According to transition-state theory on r2SCAN+rVV10 (no better than guessing on published processes), the initial uptake of dichlorobis(cyclopentadienyl)hafnium with no inhibitor on amorphous Si₃N₄ with 4.3 NH₂/nm² and 4.3 NH/nm² vs amorphous SiO₂ with 4.1 OH/nm² (under 10 Pa of precursor) (remark: this method missed its lab check on sticking probabilities; first steps on ideal surfaces, not a film's selectivity; one patch of a glass that a learned potential made; the reference surface relaxed to a lower form; the slab has a lower form; this approach missed its lab check on selectivity; uptake on SiO2 may be too low) has a log10 of the uptake selectivity for Si₃N₄ over SiO₂ (ratio of rates) at 250 °C of -4.2 and a log10 of the uptake selectivity for Si₃N₄ over SiO₂ (ratio of rates) at 350 °C of -3.1.